Compound; Symmetry; System; Functional; Remark; Result
4H-SiC; -; V_C-Cl_C pair, 4H polytype, charge +2, spin 1/2, on the quasi-cubic site of C and the quasi-cubic site of C, about C1 symmetry, nucleus: Si with 2 C at 2.01 to 2.04 Å and 3 Si at 2.30 to 2.65 Å, 2.65 Å from the atom with the most spin; PBEsol on HSE06 geometries; -; Voronoi atomic spin population ρ 0.115 electrons
α-quartz SiO2; P3221; Se on O's site, charge -1, spin 1/2, about C1 symmetry, nucleus: Se with 2 Si at 2.15 to 2.43 Å, part of the defect, 2.43 Å from the atom with the most spin; PBEsol on HSE06 geometries; this charge is never the stable one; Voronoi atomic spin population ρ 0.213 electrons
monoclinic ZrO2; P21/c; C on O's site next to a vacancy of O, charge -1, spin 1/2, on the O site with 4 Zr at a mean 2.21 Å and the O site with 3 Zr at a mean 2.09 Å, about C1 symmetry, nucleus: Zr with 5 O at 2.11 to 2.20 Å and 1 C at 2.12 Å, 4.15 Å from the atom with the most spin; DFT-HSE06; -; "Voronoi atomic spin population ρ 0.154 electrons; spin-up minus spin-down s occupation in the atom's PAW sphere 0.009 electrons; p-projected spin magnetization within the atom's PAW sphere 0.002 electrons; d-projected spin magnetization within the atom's PAW sphere 0.061 electrons; f-orbital spin population in the atom's PAW sphere 0.001 electrons"
wurtzite GaN; -; Fe_i defect, charge +1, spin 3/2, about C3v symmetry, nucleus: Ga with 4 N at 1.92 to 2.01 Å and 1 Fe at 2.53 Å, 2.53 Å from the atom with the most spin, mean of 3 alike; r2SCAN on HSE06 geometries; -; Voronoi atomic spin population ρ -0.001 electrons
Si-I; -; V_Si-V_Si pair, charge +1, spin 1/2, about C2h symmetry, nucleus: Si with 4 Si at 2.36 Å, 5.88 Å from the atom with the most spin, mean of 2 alike; DFT-HSE06; "the ground state is unsure; not the lowest state that a search found"; "Voronoi atomic spin population ρ 0.008 electrons; spin-up minus spin-down s occupation in the atom's PAW sphere 0.001 electrons; p-projected spin magnetization within the atom's PAW sphere 0.002 electrons"
monoclinic HfO2; P21/c; Ta on Hf's site, charge 0, spin 1/2, about C1 symmetry, nucleus: Ta with 7 O at 2.01 to 2.22 Å, part of the defect and with the most spin; DD-PBE0 on HSE06 geometries; -; Voronoi atomic spin population ρ 0.681 electrons
zinc-blende SiGe; -; F_i defect, an ordered alloy, charge 0, spin 1/2, about Cs symmetry, nucleus: Ge with 1 F at 2.20 Å and 3 Si at 2.36 Å, with the most spin; PBEsol on HSE06 geometries; this charge is never the stable one; Voronoi atomic spin population ρ 0.216 electrons
beta-Si3N4; P63/m; Si on N's site next to interstitial H, charge +1, spin 1/2, on the N site with 3 Si at a mean 1.74 Å, about Cs symmetry, nucleus: Si with 1 H at 1.47 Å and 3 Si at 2.19 to 2.36 Å, part of the defect and with the most spin; r2SCAN on HSE06 geometries; this charge is never the stable one; Voronoi atomic spin population ρ 0.374 electrons
rutile SnO2; -; V_Sn defect, charge -2, spin 1, about Ci symmetry, nucleus: Sn with 6 O at 1.96 to 2.10 Å, 3.83 Å from the atom with the most spin, mean of 2 alike; PBEsol on HSE06 geometries; this charge is never the stable one; Voronoi atomic spin population ρ -0.001 electrons
corundum (Al2O3); -; H_i-Mg_Al pair, charge +1, spin 1/2, about C1 symmetry, nucleus: Al with 6 O at 1.84 to 2.05 Å, 1.99 Å from the atom with the most spin; DD-PBE0 on HSE06 geometries; this charge is never the stable one; Voronoi atomic spin population ρ -0.006 electrons
wurtzite ZnO; -; P_O defect, charge 0, spin 1/2, about C1 symmetry, nucleus: P with 4 Zn at 2.26 to 2.29 Å, part of the defect and with the most spin; DFT-HSE06; -; "Voronoi atomic spin population ρ 0.549 electrons; spin-up minus spin-down s occupation in the atom's PAW sphere 0.007 electrons; p-projected spin magnetization within the atom's PAW sphere 0.328 electrons; d-projected spin magnetization within the atom's PAW sphere 0.002 electrons"
Si2N2O; No. 36; H_i-N_O pair, charge +1, spin 1/2, about Cs symmetry, nucleus: Si with 1 O at 1.62 Å and 3 N at 1.71 to 1.74 Å, 3.64 Å from the atom with the most spin, mean of 2 alike; DD-PBE0 on HSE06 geometries; -; Voronoi atomic spin population ρ 0.000 electrons
HfZrO4; Pc; interstitial O next to interstitial O, polar orthorhombic phase, Hf and Zr in alternate (001) planes, charge -1, spin 1/2, about C1 symmetry, nucleus: Hf with 7 O at 2.06 to 2.24 Å, 2.06 Å from the atom with the most spin; DD-PBE0 on HSE06 geometries; this charge is never the stable one; Voronoi atomic spin population ρ -0.008 electrons
wurtzite AlN; P63mc; Ge on N's site, charge +1, spin 1, about Cs symmetry, nucleus: Al with 4 N at 1.86 to 1.93 Å, 4.71 Å from the atom with the most spin, mean of 2 alike; DFT-HSE06; -; "Voronoi atomic spin population ρ 0.008 electrons; spin-up minus spin-down s occupation in the atom's PAW sphere 0.001 electrons; p-projected spin magnetization within the atom's PAW sphere 0.004 electrons; d-projected spin magnetization within the atom's PAW sphere 0.002 electrons"
InGaZnO4; No. 10; O_i-Hf_In pair, Ga and Zn ordered in rows, charge +2, spin 1/2, on the In site with 6 O at a mean 2.19 Å, about Cs symmetry, nucleus: Hf with 7 O at 2.04 to 2.30 Å, part of the defect, 2.3 Å from the atom with the most spin; DD-PBE0 on HSE06 geometries; -; Voronoi atomic spin population ρ -0.005 electrons